compound  symmetry  functional  magnetic moment [μ_B/atom]
tetragonal lutetium yttrium sulfide (LuYS<sub>2</sub>)  No. 123  r2SCAN  0.0
trigonal intermetallic Mg<sub>2</sub>Au<sub>2</sub>Sn  No. 164  r2SCAN  0.0